| crystal | case | theory | remark | equilibrium charge state for EF = E_VBM of a-Al2O3 [e] | thermodynamically stable charge state for EF at the a-Al2O3 CBM [e] |
|---|---|---|---|---|---|
| interstitial H near the interface of amorphous Al2O3 on amorphous SiO2 | 3.5 Å into the amorphous SiO2 from interface 2, bonded to 1 O at charge +1, bonded to 2 Al at charge -1 | r²SCAN | one site in one model; shallow levels aren't counted; its depth differs with its charge | 1 | -1 |